Computed values

| Crystal | Symmetry | Functional | Volume [Å3/atom] |
|---|---|---|---|
| Ag2BeGeS4 | I-4 | hybrid DFT (HSE06) | 19.9 |